Task: estimate the DFT (r2SCAN) result for Hf12Pb5B6Bi4 (P-62m).
Answer: mass per unit volume 11.62 g/cm³, E_compound − E_competing phases 37 meV/atom, energy of cohesion 5.54 eV/atom and DOS at the Fermi level 0.33 per eV per atom

Q: What does r2SCAN+rVV10 give for GaBeCuSe3 (Cc)?
A: The mass per unit volume is 5.25 g/cm³, the E_compound − E_competing phases is 25 meV/atom and the energy of cohesion is 3.85 eV/atom.

Q: What does DFT (r2SCAN) give for Rb2PdGeO4 (P42/n)?
A: The mass per unit volume is 4.07 g/cm³, the E_compound − E_competing phases is 77 meV/atom and the energy of cohesion is 4.07 eV/atom.

Task: estimate the DFT (r2SCAN) result for alpha-MnAs (P63/mmc).
Answer: mass per unit volume 6.22 g/cm³, E_compound − E_competing phases -66 meV/atom, energy of cohesion 3.50 eV/atom and DOS at the Fermi level 0.40 per eV per atom
When it is measured, the density is 6.18 g/cm³.

Q: What does DFT (r2SCAN) give for YRbSiS4 (P2_1)?
A: The mass per unit volume is 3.03 g/cm³, the E_compound − E_competing phases is -41 meV/atom and the energy of cohesion is 4.71 eV/atom.
As measured, YRbSiS4 (orthorhombic) has a density of 3.111 g/cm³ (single crystal, calculated from X-ray cell).

Q: What does DFT (r2SCAN) give for RuCoAs (P-62m)?
A: The mass per unit volume is 10.05 g/cm³, the E_compound − E_competing phases is 153 meV/atom, the energy of cohesion is 4.70 eV/atom and the DOS at the Fermi level is 0.51 per eV per atom.

Task: estimate the DFT (r2SCAN) result for Al10Ni9Ca (P3m1).
Answer: mass per unit volume 5.20 g/cm³, E_compound − E_competing phases 32 meV/atom, energy of cohesion 4.60 eV/atom and DOS at the Fermi level 0.37 per eV per atom

Task: estimate the DFT (r2SCAN) result for Os3YNaSi3 (P4/nmm).
Answer: mass per unit volume 9.00 g/cm³, E_compound − E_competing phases 190 meV/atom, energy of cohesion 5.84 eV/atom and DOS at the Fermi level 0.46 per eV per atom

Q: What does vdW-DF-cx give for orthorhombic Bi2Se3 (Pnma)?
A: The mass per unit volume is 7.91 g/cm³ and the E_compound − E_competing phases is 14 meV/atom.
Experiment gives Bi2Se3 (R-3m) a density of 7.27 g/cm³ (solid at its melting point).

Q: What does r2SCAN+D4 give for Al2BiO3F3 (P31m)?
A: The mass per unit volume is 5.50 g/cm³ and the E_compound − E_competing phases is 4 meV/atom.

Q: What does DFT (r2SCAN) give for InAs3O9 (P-1)?
A: The mass per unit volume is 3.65 g/cm³, the E_compound − E_competing phases is 18 meV/atom and the energy of cohesion is 4.18 eV/atom.

Task: estimate the DFT (r2SCAN) result for LaB6 (Pm-3m).
Answer: mass per unit volume 4.72 g/cm³, E_compound − E_competing phases -183 meV/atom, energy of cohesion 6.50 eV/atom and DOS at the Fermi level 0.11 per eV per atom
Experiment gives it a density of 4.72 g/cm³ (cubic, CsCl type) and a cohesive energy of 6.249 eV per atom (atomisation enthalpy at 298 K, laser-induced fluorescence).

Q: What does DFT (r2SCAN) give for In2Mo3O12 (Pbcn)?
A: The mass per unit volume is 3.74 g/cm³, the E_compound − E_competing phases is -38 meV/atom and the energy of cohesion is 5.32 eV/atom.

Q: What does r2SCAN+rVV10 give for Na5LiC6O12 (P1)?
A: The mass per unit volume is 2.41 g/cm³, the E_compound − E_competing phases is 36 meV/atom and the energy of cohesion is 5.34 eV/atom.

Task: estimate the DFT (r2SCAN) result for AlInO3 (Pnma).
Answer: mass per unit volume 6.45 g/cm³, E_compound − E_competing phases 48 meV/atom and energy of cohesion 5.43 eV/atom

Task: estimate the DFT (r2SCAN) result for cubic perovskite TaSrO3.
Answer: mass per unit volume 8.02 g/cm³, E_compound − E_competing phases 74 meV/atom, energy of cohesion 6.78 eV/atom and DOS at the Fermi level 0.22 per eV per atom

Q: What does DFT (r2SCAN) give for Ti3SrO7 (C2/c)?
A: The mass per unit volume is 4.40 g/cm³ and the energy of cohesion is 6.60 eV/atom.

Q: What does r2SCAN+rVV10 give for NbAcO4 (I-4)?
A: The mass per unit volume is 6.99 g/cm³, the E_compound − E_competing phases is 13 meV/atom and the energy of cohesion is 7.12 eV/atom.

Task: estimate the DFT (r2SCAN) result for Zn3K3As2P (Cmcm).
Answer: mass per unit volume 3.58 g/cm³, E_compound − E_competing phases 0 meV/atom and energy of cohesion 2.39 eV/atom

Task: estimate the DFT (r2SCAN) result for SrPt4P6 (C2/c).
Answer: mass per unit volume 9.15 g/cm³, E_compound − E_competing phases -25 meV/atom and energy of cohesion 5.01 eV/atom

Q: What does DFT (r2SCAN) give for PtNi2Hf (Cmcm)?
A: The mass per unit volume is 14.74 g/cm³, the E_compound − E_competing phases is -17 meV/atom, the energy of cohesion is 6.09 eV/atom and the DOS at the Fermi level is 0.23 per eV per atom.

Q: What does r2SCAN+rVV10 give for MoK2TeF12 (P1)?
A: The mass per unit volume is 3.76 g/cm³, the E_compound − E_competing phases is 2 meV/atom and the energy of cohesion is 4.06 eV/atom.

Task: estimate the DFT (r2SCAN) result for Pt6NiCoMn8 (Cmmm).
Answer: mass per unit volume 12.79 g/cm³, E_compound − E_competing phases 37 meV/atom, energy of cohesion 4.93 eV/atom and DOS at the Fermi level 0.27 per eV per atom

Task: estimate the DFT (r2SCAN) result for Bi25BO40 (P23).
Answer: mass per unit volume 9.25 g/cm³, E_compound − E_competing phases 29 meV/atom and energy of cohesion 3.98 eV/atom

Q: What does r2SCAN+rVV10 give for NbSe3Br (P-1)?
A: The mass per unit volume is 5.09 g/cm³ and the energy of cohesion is 4.01 eV/atom.

Task: estimate the DFT (r2SCAN) result for MgCaTe2 (R-3m).
Answer: mass per unit volume 4.53 g/cm³, E_compound − E_competing phases 52 meV/atom and energy of cohesion 3.52 eV/atom

Q: What does DFT (r2SCAN) give for W7K2N12 (P-31m)?
A: The mass per unit volume is 9.87 g/cm³, the E_compound − E_competing phases is 114 meV/atom, the energy of cohesion is 5.94 eV/atom and the DOS at the Fermi level is 0.25 per eV per atom.

Task: estimate the DFT (r2SCAN) result for Sr4GeSi (P4/mmm).
Answer: mass per unit volume 3.36 g/cm³, E_compound − E_competing phases 7 meV/atom and energy of cohesion 3.17 eV/atom

Q: What does DFT (r2SCAN) give for Cu10Ge3 (C2/m)?
A: The mass per unit volume is 8.90 g/cm³, the E_compound − E_competing phases is 27 meV/atom, the energy of cohesion is 3.86 eV/atom and the DOS at the Fermi level is 0.28 per eV per atom.

Task: estimate the r2SCAN+rVV10 result for AlCuK2F6 (I4/mmm).
Answer: mass per unit volume 3.59 g/cm³ and energy of cohesion 4.57 eV/atom

Q: What does DFT (r2SCAN) give for Ru2ThP2 (P3_221)?
A: The mass per unit volume is 9.25 g/cm³, the E_compound − E_competing phases is 21 meV/atom and the energy of cohesion is 6.18 eV/atom.

Q: What does r2SCAN+rVV10 give for NdOI (P4/nmm)?
A: The mass per unit volume is 6.26 g/cm³ and the E_compound − E_competing phases is -158 meV/atom.